DFT results

2D NbOFCl (NbOI2 prototype), F top / Cl bottom, transition state of coherent polarization reversal at fixed lattice / r²SCAN+rVV10 (remark: not checked against measurements) / shortest Nb–O bond length for 6-coordinate Nb: 1.83 angstrom / d_max(Nb–O) for 6-coordinated Nb: 2.01 angstrom / shortest Nb–F bond length for 6-coordinate Nb: 2.10 angstrom / d_max(Nb–F) for 6-coordinated Nb: 2.15 angstrom / shortest Nb–Cl bond length for 6-coordinate Nb: 2.40 angstrom / d_max(Nb–Cl) for 6-coordinated Nb: 2.49 angstrom
gaseous Nb(O)H(OiPr)2⁺, doublet, rearranged, cation of: hydridodiisopropoxooxoniobium / ωB97X-D3(BJ) / d_min(Nb–O): 1.805 angstrom / d_min(Nb–H): 2.800 angstrom